Calculated properties

Positive charge carriers (holes) in Sr₂C₃ in Fdd2 was studied in r²SCAN + spin-orbit coupling (remark: The undoped crystal's own electrons and holes change the coefficient by 10 μV/K or more up to 10¹⁸ per cm³ at 900 K, and the second set's often at heavier doping and lower temperature too. Those values hang on the gap, and on giving electrons and holes the same relaxation time. r2SCAN usually makes a gap too narrow. HSE06 gives these bands a gap of 1.70 eV), where its absolute Seebeck coefficient S(T = 600 K) at doping level N = 1e+18 cm⁻³ equals 672 μV/K, its absolute Seebeck coefficient S(T = 600 K) at doping level N = 1e+19 cm⁻³ equals 474 μV/K, its absolute Seebeck coefficient S(T = 600 K) at doping level N = 1e+20 cm⁻³ equals 280 μV/K and its absolute Seebeck coefficient S(T = 600 K) at doping level N = 1e+21 cm⁻³ equals 114 μV/K.
Within HSE06 + spin-orbit coupling, electrons as charge carriers in BaBi₆O₄(PO₄)₄ in P1̄ is found to have an absolute Seebeck coefficient S(T = 600 K) at doping level N = 1e+18 cm⁻³ of -727 μV/K, an absolute Seebeck coefficient S(T = 600 K) at doping level N = 1e+19 cm⁻³ of -528 μV/K, an absolute Seebeck coefficient S(T = 600 K) at doping level N = 1e+20 cm⁻³ of -329 μV/K and an absolute Seebeck coefficient S(T = 600 K) at doping level N = 1e+21 cm⁻³ of -126 μV/K.
Positive charge carriers (holes) in silver tetrathiophosphate in Pmn2₁ was studied in r²SCAN + spin-orbit coupling, where its absolute Seebeck coefficient S(T = 600 K) at doping level N = 1e+18 cm⁻³ equals 617 μV/K, its absolute Seebeck coefficient S(T = 600 K) at doping level N = 1e+19 cm⁻³ equals 420 μV/K, its absolute Seebeck coefficient S(T = 600 K) at doping level N = 1e+20 cm⁻³ equals 230 μV/K and its absolute Seebeck coefficient S(T = 600 K) at doping level N = 1e+21 cm⁻³ equals 88 μV/K.
Electrons in marcasite FeS2 in Pnnm was studied in HSE06 + spin-orbit coupling, where its absolute Seebeck coefficient S(T = 600 K) at doping level N = 1e+18 cm⁻³ equals -631 μV/K, its absolute Seebeck coefficient S(T = 600 K) at doping level N = 1e+19 cm⁻³ equals -433 μV/K, its absolute Seebeck coefficient S(T = 600 K) at doping level N = 1e+20 cm⁻³ equals -243 μV/K and its absolute Seebeck coefficient S(T = 600 K) at doping level N = 1e+21 cm⁻³ equals -109 μV/K.
Electrons as charge carriers in In₂SnSe in I4̄2d was studied in r²SCAN + spin-orbit coupling (remark: The undoped crystal's own electrons and holes change the coefficient by 10 μV/K or more up to 10¹⁸ per cm³ at 300 K, up to 10¹⁸ at 600 K and up to 10¹⁹ at 900 K, and the second set's often at heavier doping and lower temperature too. Those values hang on the gap, and on giving electrons and holes the same relaxation time. r2SCAN can close a real gap), where its absolute Seebeck coefficient S(T = 600 K) at doping level N = 1e+18 cm⁻³ equals -66 μV/K and its absolute Seebeck coefficient S(T = 600 K) at doping level N = 1e+19 cm⁻³ equals -68 μV/K.
Within r²SCAN + spin-orbit coupling, positive charge carriers (holes) in CaPdP₂O₇ in Imma (remark: The undoped crystal's own electrons and holes change the coefficient by 10 μV/K or more up to 10¹⁸ per cm³ at 600 K and up to 10¹⁹ at 900 K, and the second set's often at heavier doping and lower temperature too. Those values hang on the gap, and on giving electrons and holes the same relaxation time. r2SCAN usually makes a gap too narrow. HSE06 gives these bands a gap of 2.38 eV) is found to have an absolute Seebeck coefficient S(T = 600 K) at doping level N = 1e+18 cm⁻³ of 648 μV/K, an absolute Seebeck coefficient S(T = 600 K) at doping level N = 1e+19 cm⁻³ of 501 μV/K, an absolute Seebeck coefficient S(T = 600 K) at doping level N = 1e+20 cm⁻³ of 302 μV/K and an absolute Seebeck coefficient S(T = 600 K) at doping level N = 1e+21 cm⁻³ of 88 μV/K.
Electrons in MgIn2SnO6 in R3 was studied in r²SCAN + spin-orbit coupling, where its absolute Seebeck coefficient S(T = 600 K) at doping level N = 1e+18 cm⁻³ equals -406 μV/K, its absolute Seebeck coefficient S(T = 600 K) at doping level N = 1e+19 cm⁻³ equals -215 μV/K and its absolute Seebeck coefficient S(T = 600 K) at doping level N = 1e+20 cm⁻³ equals -72 μV/K.
Within r²SCAN + spin-orbit coupling, positive charge carriers (holes) in NaSmTe₂ in R3̄m (remark: The undoped crystal's own electrons and holes change the coefficient by 10 μV/K or more up to 10¹⁸ per cm³ at 900 K, and the second set's often at heavier doping and lower temperature too. Those values hang on the gap, and on giving electrons and holes the same relaxation time. r2SCAN usually makes a gap too narrow. In the DFT code and without spin-orbit coupling, HSE06 gives these bands a gap of 1.72 eV) is found to have an absolute Seebeck coefficient S(T = 600 K) at doping level N = 1e+18 cm⁻³ of 551 μV/K, an absolute Seebeck coefficient S(T = 600 K) at doping level N = 1e+19 cm⁻³ of 357 μV/K, an absolute Seebeck coefficient S(T = 600 K) at doping level N = 1e+20 cm⁻³ of 187 μV/K and an absolute Seebeck coefficient S(T = 600 K) at doping level N = 1e+21 cm⁻³ of 54 μV/K.
Positive charge carriers (holes) in potassium yttrium diphosphate in Cmcm was studied in HSE06 + spin-orbit coupling, where its absolute Seebeck coefficient S(T = 600 K) at doping level N = 1e+18 cm⁻³ equals 791 μV/K, its absolute Seebeck coefficient S(T = 600 K) at doping level N = 1e+19 cm⁻³ equals 593 μV/K, its absolute Seebeck coefficient S(T = 600 K) at doping level N = 1e+20 cm⁻³ equals 396 μV/K and its absolute Seebeck coefficient S(T = 600 K) at doping level N = 1e+21 cm⁻³ equals 208 μV/K.
Positive charge carriers (holes) in antiperovskite Ho₃AlC was studied in r²SCAN + spin-orbit coupling (remark: The undoped crystal's own electrons and holes change the coefficient by 10 μV/K or more up to 10²⁰ per cm³ at 300 K, up to 10²¹ at 600 K and up to 10²¹ at 900 K, and the second set's often at heavier doping and lower temperature too. Those values, of which some even have their sign reversed, hang on the overlap, and on giving electrons and holes the same relaxation time. r2SCAN can close a real gap. In the DFT code and without spin-orbit coupling, HSE06 gives these bands no gap), where its absolute Seebeck coefficient S(T = 600 K) at doping level N = 1e+18 cm⁻³ equals -27 μV/K, its absolute Seebeck coefficient S(T = 600 K) at doping level N = 1e+19 cm⁻³ equals -25 μV/K, its absolute Seebeck coefficient S(T = 600 K) at doping level N = 1e+20 cm⁻³ equals -5 μV/K and its absolute Seebeck coefficient S(T = 600 K) at doping level N = 1e+21 cm⁻³ equals 85 μV/K.
Electrons as charge carriers in Nb₂Ir₂InSb in I4̄2d was studied in HSE06 + spin-orbit coupling, where its absolute Seebeck coefficient S(T = 600 K) at doping level N = 1e+18 cm⁻³ equals -547 μV/K, its absolute Seebeck coefficient S(T = 600 K) at doping level N = 1e+19 cm⁻³ equals -351 μV/K, its absolute Seebeck coefficient S(T = 600 K) at doping level N = 1e+20 cm⁻³ equals -169 μV/K and its absolute Seebeck coefficient S(T = 600 K) at doping level N = 1e+21 cm⁻³ equals -47 μV/K.
Positive charge carriers (holes) in calcium magnesium disilicate in C2/c was studied in HSE06 + spin-orbit coupling (remark: The holes are so heavy that they may hop rather than move in bands, which the calculation assumes), where its absolute Seebeck coefficient S(T = 600 K) at doping level N = 1e+18 cm⁻³ equals 836 μV/K, its absolute Seebeck coefficient S(T = 600 K) at doping level N = 1e+19 cm⁻³ equals 637 μV/K, its absolute Seebeck coefficient S(T = 600 K) at doping level N = 1e+20 cm⁻³ equals 439 μV/K and its absolute Seebeck coefficient S(T = 600 K) at doping level N = 1e+21 cm⁻³ equals 243 μV/K.
Electrons as charge carriers in Sr₂ZnSbN in P2₁/m was studied in r²SCAN + spin-orbit coupling (remark: The undoped crystal's own electrons and holes change the coefficient by 10 μV/K or more up to 10¹⁸ per cm³ at 600 K and up to 10¹⁹ at 900 K, and the second set's often at heavier doping and lower temperature too. Those values, of which some even have their sign reversed, hang on the gap, and on giving electrons and holes the same relaxation time. r2SCAN usually makes a gap too narrow. HSE06 gives these bands a gap of 1.00 eV), where its absolute Seebeck coefficient S(T = 600 K) at doping level N = 1e+18 cm⁻³ equals -605 μV/K, its absolute Seebeck coefficient S(T = 600 K) at doping level N = 1e+19 cm⁻³ equals -471 μV/K, its absolute Seebeck coefficient S(T = 600 K) at doping level N = 1e+20 cm⁻³ equals -276 μV/K and its absolute Seebeck coefficient S(T = 600 K) at doping level N = 1e+21 cm⁻³ equals -101 μV/K.
Holes in Cs2MgFe(CN)6 in Fm-3m was studied in r²SCAN + spin-orbit coupling, where its absolute Seebeck coefficient S(T = 600 K) at doping level N = 1e+18 cm⁻³ equals 814 μV/K, its absolute Seebeck coefficient S(T = 600 K) at doping level N = 1e+19 cm⁻³ equals 615 μV/K, its absolute Seebeck coefficient S(T = 600 K) at doping level N = 1e+20 cm⁻³ equals 417 μV/K and its absolute Seebeck coefficient S(T = 600 K) at doping level N = 1e+21 cm⁻³ equals 218 μV/K.
Electrons as charge carriers in Ba₂Zn₂P₂O in C2/m was studied in r²SCAN + spin-orbit coupling, where its absolute Seebeck coefficient S(T = 600 K) at doping level N = 1e+18 cm⁻³ equals -475 μV/K, its absolute Seebeck coefficient S(T = 600 K) at doping level N = 1e+19 cm⁻³ equals -280 μV/K and its absolute Seebeck coefficient S(T = 600 K) at doping level N = 1e+20 cm⁻³ equals -112 μV/K.
Electrons as charge carriers in ZnIn₂Te₂S₂ in P1 was studied in HSE06 + spin-orbit coupling, where its absolute Seebeck coefficient S(T = 600 K) at doping level N = 1e+18 cm⁻³ equals -366 μV/K, its absolute Seebeck coefficient S(T = 600 K) at doping level N = 1e+19 cm⁻³ equals -181 μV/K and its absolute Seebeck coefficient S(T = 600 K) at doping level N = 1e+20 cm⁻³ equals -81 μV/K.
Within r²SCAN + spin-orbit coupling, electrons as charge carriers in GaSe₂ in P1̄ (remark: The undoped crystal's own electrons and holes change the coefficient by 10 μV/K or more up to 10¹⁸ per cm³ at 900 K, and the second set's often at heavier doping and lower temperature too. Those values hang on the gap, and on giving electrons and holes the same relaxation time. r2SCAN usually makes a gap too narrow. HSE06 gives these bands a gap of 1.34 eV) is found to have an absolute Seebeck coefficient S(T = 600 K) at doping level N = 1e+18 cm⁻³ of -484 μV/K, an absolute Seebeck coefficient S(T = 600 K) at doping level N = 1e+19 cm⁻³ of -294 μV/K, an absolute Seebeck coefficient S(T = 600 K) at doping level N = 1e+20 cm⁻³ of -140 μV/K and an absolute Seebeck coefficient S(T = 600 K) at doping level N = 1e+21 cm⁻³ of -58 μV/K.
Within HSE06 + spin-orbit coupling, positive charge carriers (holes) in beta-tin(II) selenide is found to have an absolute Seebeck coefficient S(T = 600 K) at doping level N = 1e+18 cm⁻³ of 425 μV/K, an absolute Seebeck coefficient S(T = 600 K) at doping level N = 1e+19 cm⁻³ of 273 μV/K, an absolute Seebeck coefficient S(T = 600 K) at doping level N = 1e+20 cm⁻³ of 147 μV/K and an absolute Seebeck coefficient S(T = 600 K) at doping level N = 1e+21 cm⁻³ of 49 μV/K.
Positive charge carriers (holes) in LiDyS₂ in R3̄m was studied in HSE06, where its absolute Seebeck coefficient S(T = 600 K) at doping level N = 1e+18 cm⁻³ equals 647 μV/K, its absolute Seebeck coefficient S(T = 600 K) at doping level N = 1e+19 cm⁻³ equals 449 μV/K, its absolute Seebeck coefficient S(T = 600 K) at doping level N = 1e+20 cm⁻³ equals 254 μV/K and its absolute Seebeck coefficient S(T = 600 K) at doping level N = 1e+21 cm⁻³ equals 106 μV/K.
Holes in BaY2PdO5 in P4/mbm was studied in r²SCAN + spin-orbit coupling, where its absolute Seebeck coefficient S(T = 600 K) at doping level N = 1e+18 cm⁻³ equals 831 μV/K, its absolute Seebeck coefficient S(T = 600 K) at doping level N = 1e+19 cm⁻³ equals 633 μV/K, its absolute Seebeck coefficient S(T = 600 K) at doping level N = 1e+20 cm⁻³ equals 434 μV/K and its absolute Seebeck coefficient S(T = 600 K) at doping level N = 1e+21 cm⁻³ equals 238 μV/K.
Positive charge carriers (holes) in strontium lithium aluminum nitride in P1̄ was studied in HSE06 + spin-orbit coupling, where its absolute Seebeck coefficient S(T = 600 K) at doping level N = 1e+18 cm⁻³ equals 653 μV/K, its absolute Seebeck coefficient S(T = 600 K) at doping level N = 1e+19 cm⁻³ equals 455 μV/K, its absolute Seebeck coefficient S(T = 600 K) at doping level N = 1e+20 cm⁻³ equals 260 μV/K and its absolute Seebeck coefficient S(T = 600 K) at doping level N = 1e+21 cm⁻³ equals 87 μV/K.
Electrons as charge carriers in TbH₂Br in R3̄m was studied in HSE06, where its absolute Seebeck coefficient S(T = 600 K) at doping level N = 1e+18 cm⁻³ equals -736 μV/K, its absolute Seebeck coefficient S(T = 600 K) at doping level N = 1e+19 cm⁻³ equals -538 μV/K, its absolute Seebeck coefficient S(T = 600 K) at doping level N = 1e+20 cm⁻³ equals -343 μV/K and its absolute Seebeck coefficient S(T = 600 K) at doping level N = 1e+21 cm⁻³ equals -164 μV/K.
Holes in YMgScS4 in Imma was studied in HSE06 + spin-orbit coupling, where its absolute Seebeck coefficient S(T = 600 K) at doping level N = 1e+18 cm⁻³ equals 682 μV/K, its absolute Seebeck coefficient S(T = 600 K) at doping level N = 1e+19 cm⁻³ equals 484 μV/K, its absolute Seebeck coefficient S(T = 600 K) at doping level N = 1e+20 cm⁻³ equals 293 μV/K and its absolute Seebeck coefficient S(T = 600 K) at doping level N = 1e+21 cm⁻³ equals 133 μV/K.
Positive charge carriers (holes) in Ag₂Al₂Se₃S in C2 was studied in r²SCAN + spin-orbit coupling, where its absolute Seebeck coefficient S(T = 600 K) at doping level N = 1e+18 cm⁻³ equals 754 μV/K, its absolute Seebeck coefficient S(T = 600 K) at doping level N = 1e+19 cm⁻³ equals 556 μV/K, its absolute Seebeck coefficient S(T = 600 K) at doping level N = 1e+20 cm⁻³ equals 360 μV/K and its absolute Seebeck coefficient S(T = 600 K) at doping level N = 1e+21 cm⁻³ equals 172 μV/K.